First-principles data

MnCo5Ga4 (space group P4/mmm, tetragonal) by r2SCAN -> minimum anti-site pair energy 0.06 eV
Ta5Ge3 (space group I4/mcm) by r2SCAN -> minimum anti-site pair energy 3.63 eV
Ag2HgGeSe2S2 (space group Pmn2_1, orthorhombic), elements: metals by HSE06 -> minimum anti-site pair energy 0.18 eV
Mn3Fe2Ge3 (space group P6_3/mcm, hexagonal) by r2SCAN -> minimum anti-site pair energy 0.34 eV
Mn5Fe (space group Cmmm), elements: metals by r2SCAN -> minimum anti-site pair energy -0.03 eV
KHoTe2 (space group R-3m, rhombohedral) by r2SCAN+rVV10 -> minimum anti-site pair energy 2.48 eV
half-Heusler ZrPdSn by r2SCAN (remark: another defect is cheaper) -> minimum anti-site pair energy 4.70 eV
Mg3Si2 (space group P4/mbm, tetragonal) by r2SCAN -> minimum anti-site pair energy 1.83 eV